First-principles data

At the transition-state theory on ωB97M-V//r2SCAN+rVV10 level, (1-ethyl-1,4-cyclohexadiene)(ethylbenzene)ruthenium adsorbed on a full inhibitor layer of bis(dimethylamino)dimethylsilane (bound by SiMe2(NMe2)2 + H* → SiC4H12N* + C2H7N; 0.7 per nm²) on methylated amorphous SiO2 (a model of SiOCH), with 2.8 Si-CH3 and 1.4 OH per nm² (1.45 nm² cell, gas at 10 Pa) (remark: not checked against measurements; one patch of a glass that a learned potential made; the slab may have a lower form; with estimated vibrations) shows a log10 of the equilibrium site occupancy (fraction of sites) by the intact molecule at 250 °C, neglecting reactions of -8.1.
According to transition-state theory on optB88-vdW//r2SCAN+rVV10, bis(ethylcyclopentadienyl)ruthenium adsorbed on a full inhibitor layer of (dimethylamino)trimethylsilane (bound by SiMe3(NMe2) → SiC5H14N* + ½ H2; 2.0 per nm²), less one molecule per cell, on bare W(110) (1.48 nm² cell, gas at 10 Pa) (remark: not checked against measurements; with estimated vibrations) has a log10 of the equilibrium site occupancy (fraction of sites) by the intact molecule at 250 °C, neglecting reactions of -0.2.
According to transition-state theory on optB88-vdW//r2SCAN+rVV10, tricarbonyl(trimethylenemethane)ruthenium adsorbed on a full inhibitor layer of 1,2,4-triazole (bound by triazole → C2H3N3*; 3.8 per nm²), less one molecule per cell, on clean Ru(0001) surface (1.57 nm² cell, gas at 10 Pa) (remark: not checked against measurements; it binds more strongly between the inhibitors; with estimated vibrations) has a log10 of the equilibrium site occupancy (fraction of sites) by the intact molecule at 250 °C, neglecting reactions of -5.6.
According to transition-state theory on HSE06-D3(BJ)//r2SCAN+rVV10, H2 adsorbed on a-Si3N4 with chemisorbed WF5 (NH2: 4.3 nm⁻², NH: 4.3 nm⁻², formed via N-H* + WF6 → N-WF5* + HF) (1.16 nm² cell, gas at 10 Pa) (remark: not checked against measurements; one patch of a glass that a learned potential made; the precursor's own reaction is doubtful; the slab has a lower form) has a log10 of the equilibrium site occupancy (fraction of sites) by the intact molecule at 250 °C, neglecting reactions of -7.6.